## amorphous InGaZnO4 (cooled at 270 K/ps), O atom (bonded to 3 Ga; 3.93 Å from the defect) at interstitial H (charge +1; as a hydroxyl; nearest metals Ga at 2.3 Å, Ga at 2.5 Å, In at 3.2 Å, Ga at 3.4 Å and In at 3.5 Å)
HSE06 on r2SCAN geometries results
remark: such values missed their lab check; a learned potential made the glass; includes a lasting rearrangement of the glass
¹⁷O quadrupolar coupling constant C_Q: 6.54 MHz